{"formula": "non-crystalline In–Ga–Zn oxide with [In]:[Ga]:[Zn] = 1:3:6", "case": "Zn atom (bonded to 3 O; to 4 O without the defect; 1.87 Å from the defect) at an O vacancy (charge 0; the missing O was bonded to 1 In, 1 Ga and 2 Zn; nearest metals Ga at 1.7 Å, Zn at 1.7 Å, Zn at 1.9 Å, In at 2.8 Å and Ga at 3.5 Å)", "xc": "r²SCAN", "remark": "such values missed their lab check; a learned potential made the glass", "⁶⁷Zn quadrupole coupling C_Q (eQV_zz/h) [MHz]": 25.9, "quadrupole asymmetry parameter η": 0.47}